formula & space group & case & theory & remark & result \\
\hline
monoclinic Tl$_2$Se$_3$(010) surface & C2/c, monoclinic & 12.6 Å film & WC & - & ionization potential 4.48 eV \\
Yb2Au3Sn2 & C2/m & - & DFT-r2SCAN & - & cell length a 8.285 Å; length of lattice vector b 4.784 Å; cell parameter along the c axis 16.01 Å \\
Rb2MgCdF6 & Fm-3m & Zn substituting for Cd, 1 in 4 & DFT (LDA) & doubtful: it includes the strain energy of another functional's geometry & ΔE$_{sub}$ -0.65 eV \\
tetragonal Co$_2$ZrY(110) surface & P4/mmm, tetragonal & 4.5 Å film & DFT-PBEsol & doubtful & mean density of states in a window of roughly ±0.2 eV centred on E$_F$ 1.079 states/eV per atom \\